crystal, space group, functional, remark, result, lab value
Sc2Pd6B, P4/mmm, r2SCAN, -, resistivity times mean free path along worst axis 44.0 ×10⁻¹⁶ Ω m², -
Sr4Sb2N, I4/mmm, r2SCAN+rVV10, -, mean Bader charge (Sr) 1.39 e; mean Bader charge (Sb) -1.90 e; mean Bader charge (N) -1.75 e, -
ScPd7P2, I4/mmm, r2SCAN, "metallic, and in good metals electrons carry most of the heat", bulk over shear modulus 3.16; longitudinal sound speed 5.11 km/s; transverse sound speed 2.41 km/s; mean sound speed 2.72 km/s; Debye temperature 325 K; minimum lattice thermal conductivity 0.89 W/(m K), -
SnBi, Fmmm, r2SCAN+rVV10, -, formation energy 0.08 eV per atom, -
ZrRuGa2, P21/m, r2SCAN, -, "electrons per atom (filled shells, Zr 4d) 2.9; band centre from the Fermi level (filled shells, Zr 4d) -2.53 eV; electrons per atom (filled shells, Ru 4d) 7.4; band centre from the Fermi level (filled shells, Ru 4d) -2.49 eV; electrons per atom (filled shells, Ga 4s) 1.0; band centre from the Fermi level (filled shells, Ga 4s) -7.28 eV", -
YTiSi3, P63/mmc, r2SCAN, -, formation energy -0.64 eV per atom, -
Ti4C2SbS, P-6m2, r2SCAN, -, unscreened plasma energy of free electrons 3.90 eV; least unscreened plasma energy over polarisations 2.63 eV; lowest plasmon 7.16 eV; plasmonic quality −ε1/ε2 at 633 nm 0.17; sunlight absorbed by an opaque piece 44 %; daylight through a 10 nm film 32 %, -
BaCaCdBr6, P-31c, r2SCAN+rVV10, -, quadrupole coupling size (Br) 92.2 MHz; highest NQR line (Br) 52.3 MHz, -
Mg(BF4)2, C2/m, r2SCAN+rVV10, -, elastic constant (C44) 13.7 GPa; elastic constant (C55) 20.2 GPa; elastic constant (C66) 7.8 GPa; elastic constant (C15) -8.7 GPa; elastic constant (C25) -3.7 GPa; elastic constant (C35) -2.6 GPa, -
Sc6GaAl, P4/mmm, r2SCAN, -, formation energy -0.31 eV per atom, -
Cu6TiNbTe8, P-4m2, r2SCAN+rVV10, -, volume 25.5 Å³ per atom, -
La6Mg23C, Fm-3m, r2SCAN, -, mean Bader basin volume (La) 28.7 Å³; mean Bader basin volume (Mg) 24.9 Å³; mean Bader basin volume (C) 19.9 Å³, -
B2 TiIr, -, r2SCAN, -, calculated band gap with spin-orbit coupling 0.00 eV, "TiIr (phase not stated): band gap = 0 eV (a metal, no gap)"
VNiRuGe, I-4m2, r2SCAN, -, field gradient Vzz (V) 0.83 ×10²¹ V/m²; field gradient's asymmetry (V) 0.00; quadrupole coupling size (V) 1.05 MHz; highest NQR line (V) 0.224 MHz; field gradient Vzz (Ni) -0.89 ×10²¹ V/m²; field gradient's asymmetry (Ni) 0.00, -
TlPuO3(SeO3), P1, r2SCAN, -, formation energy -1.56 eV per atom, -
Pb2CdO2Cl2, C2/m, r2SCAN+rVV10, -, "electrons per atom (filled shells, Pb 6s) 1.8; band centre from the valence band top (filled shells, Pb 6s) -5.80 eV; electrons per atom (filled shells, Pb 6p) 1.0; band centre from the valence band top (filled shells, Pb 6p) -2.61 eV; electrons per atom (filled shells, Cd 4d) 9.9; band centre from the valence band top (filled shells, Cd 4d) -7.14 eV", -